Formula  Space group  Case  Method  Remark  Result
PtPdCd2  C2/m, monoclinic  neutral Cd_{Pd}, 36-atom host supercell  PBE  -  D(E) averaged from about 0.4 eV below to about 0.4 eV above EF 0.424 states/eV per atom
L10 PdPt  P4/mmm, tetragonal  -  r2SCAN  doubtful  D(E) averaged from about 0.4 eV below to about 0.4 eV above EF 1.461 states/eV per atom; ΔH_mix from the Fm-3m end members Pt and Pd -43.11 meV per atom
SrCaHfRuO6  I-4, tetragonal  -  PBE  -  D(E) averaged from about 0.4 eV below to about 0.4 eV above EF 0.287 states/eV per atom; spin polarisation near the Fermi level -75.98 %; largest local magnetic moment (spin contribution) 1.243 μ_B
ordered Sn0.5Si0.5STe0.75Se0.25  -  ultrathin sheet  PBE  -  D(E) averaged from about 0.4 eV below to about 0.4 eV above EF 0.267 states/eV per atom; mixing enthalpy ΔH_mix with respect to SnSiS2Se2 and SnSiS2Te2 in the same 2D structure -0.596 meV per atom
TiPt8  I4/mmm, tetragonal  neutral Ti_{Pt} (next to 11 Pt and 1 Ti), 27-atom host supercell  PBE  -  D(E) averaged from about 0.4 eV below to about 0.4 eV above EF 0.758 states/eV per atom
Fe2PtNi9  Cmmm  -  PBE  -  D(E) averaged from about 0.4 eV below to about 0.4 eV above EF 1.052 states/eV per atom; spin polarisation near the Fermi level -52.35 %; largest local magnetic moment (spin contribution) 2.844 μ_B
HfZrTi4N6  C2, monoclinic  -  LDA  -  D(E) averaged from about 0.4 eV below to about 0.4 eV above EF 0.394 states/eV per atom; mixing energy relative to HfTi2N3 and ZrTi2N3 in the C2/c structure -0.019 meV per atom
ordered Ga0.4Al0.6  C2/m, monoclinic  Li_{Ga}, 1-in-12 replacement  r²SCAN+D3(BJ)-ATM  doubtful  D(E) averaged from about 0.4 eV below to about 0.4 eV above EF 0.343 states/eV per atom
ordered Hf0.5Zr0.5N  P-6m2, hexagonal  Na_{Hf}, dopant: Na, 25%  LDA  doubtful: the average over energy may be far from the value at the Fermi level itself, and can even change the other way  D(E) averaged from about 0.4 eV below to about 0.4 eV above EF 0.299 states/eV per atom
TaSiC2  P3m1, trigonal  neutral V_{Ta} (site 2 of 3), 36-atom host supercell  PW91  -  D(E) averaged from about 0.4 eV below to about 0.4 eV above EF 0.309 states/eV per atom
B2 RuAl  -  neutral Ru_{Al}, 32-atom host supercell  PBE  -  D(E) averaged from about 0.4 eV below to about 0.4 eV above EF 0.840 states/eV per atom
face-centered cubic Au  -  Co_{Au}, 1-in-27 replacement  LDA  -  D(E) averaged from about 0.4 eV below to about 0.4 eV above EF 0.482 states/eV per atom; spin polarisation near the Fermi level -28.25 %; total spin moment per cell 1.891 μ_B; largest local magnetic moment (spin contribution) 1.640 μ_B